DFT results

diamond-cubic Ge (Fd-3m), Al on Ge's site next to N on Ge's site, in its lowest form at each charge by DFT (r2SCAN) → relaxation volume (charge -2, Fermi level at the valence band top) -17.6 Å³, relaxation volume (charge -2, Fermi level at the conduction band bottom) -32.5 Å³, slope of the formation energy with tensile biaxial strain in the (001) plane (charge -2, Fermi level at the valence band top, minimum over orientations) 85 meV/%, slope of the formation energy with tensile biaxial strain in the (001) plane (charge -2, Fermi level at the valence band top, maximum over orientations) 139 meV/%, slope of the formation energy with tensile strain under uniaxial stress along [110] (charge -2, Fermi level at the valence band top, minimum over orientations) -27 meV/%, slope of the formation energy with tensile strain under uniaxial stress along [110] (charge -2, Fermi level at the valence band top, maximum over orientations) 118 meV/%